According to PBEsol, K2SBr3F3 (space group Fmm2, no. 42) has an onset of the high-absorption region (α ≥ 10/μm) of 1.903 eV, a R at 589 nm of 35.10 %, a refractive index at a wavelength of 589 nm of 2.818, a 589 nm extinction coefficient of 1.671, a refractive index at a wavelength of 193 nm of 1.651 and a 193 nm extinction coefficient of 0.428.